{"compound": "dissociation of [Al(H2O)6]³⁺ into [Al(OH)(H2O)5]²⁺ and H⁺ in water", "method": "PBE0-D3(BJ)/SMD//B3LYP-D4 with 12 explicit outer waters", "remark": "the same calculation in ωB97M-V/SMD missed its lab check; the method's mean absolute error on like measurements is 2.2 log units", "pKa value at 25 °C": 2.7}
{"compound": "the aqueous equilibrium [WO2(C2H4NO2)(OH)(H2O)] ⇌ [WO2(C2H4NO2)(OH)2]⁻ + H⁺", "system": "ligand, in any protonation state: glycinate", "method": "PBE0-D3(BJ)/SMD//B3LYP-D4 with no outer waters and a literature proton hydration energy", "remark": "the same calculation in ωB97M-V/SMD missed its lab check; the method's mean absolute error on like measurements is 4.1 log units", "pKa value at 25 °C": 3.0}
{"compound": "[In(OH)(H2O)5]²⁺(aq) ⇌ [In(OH)2(H2O)4]⁺(aq) + H⁺(aq)", "method": "ωB97M-V/C-PCM//B3LYP-D4 with no outer waters and a literature proton hydration energy", "remark": "the same calculation in ωB97M-V/SMD missed its lab check", "pKa value at 25 °C": -4.1}
{"compound": "dissociation of [Co(NH3)3(H2O)3]³⁺ into [Co(NH3)3(OH)(H2O)2]²⁺ and H⁺ in water", "method": "ωB97M-V/SMD//B3LYP-D4 with no outer waters and a literature proton hydration energy", "remark": "this method missed its lab check; the method's mean absolute error on like measurements is 4.1 log units; a species may have a lower form", "pKa value at 25 °C": -1.4, "standard free energy of reaction (ΔG°_r, 25 °C) [kJ mol⁻¹]": -8.1}
{"compound": "formation of neutral [Ir(OH)4(H2O)2] and H⁺ from the [Ir(OH)3(H2O)3]⁺ cation in water", "method": "PBE0-D3(BJ)/SMD//B3LYP-D4 with no outer waters and a literature proton hydration energy", "remark": "the same calculation in ωB97M-V/SMD missed its lab check; the method's mean absolute error on like measurements is 4.1 log units", "pKa value at 25 °C": 1.6}
{"compound": "solution equilibrium C2H4O2 ⇄ C2H3O2⁻ + H⁺ (solvent: water)", "system": "ligand, in any protonation state: acetate", "method": "ωB97M-V/C-PCM//B3LYP-D4 with no outer waters and a literature proton hydration energy", "remark": "the same calculation in ωB97M-V/SMD missed its lab check", "pKa value at 25 °C": 9.4}
{"compound": "reaction [Hf(C2H5NO2)(OH)4(H2O)](aq) ⇌ [Hf(C2H4NO2)(OH)4]⁻(aq) + H2O + H⁺(aq)", "system": "ligand, in any protonation state: glycinate", "method": "DLPNO-CCSD(T)/CBS//B3LYP-D4 plus ωB97M-V/SMD solvation with no outer waters and a literature proton hydration energy", "remark": "the same calculation in ωB97M-V/SMD missed its lab check; the method's mean absolute error on like measurements is 4.4 log units", "pKa value at 25 °C": 4.4}
{"compound": "acid dissociation [MnO2(OH)2] ⇌ [MnO3(OH)]⁻ + H⁺ in water", "method": "ωB97M-V/C-PCM//B3LYP-D4 with no outer waters and a literature proton hydration energy", "remark": "the same calculation in ωB97M-V/SMD missed its lab check", "pKa value at 25 °C": -1.5}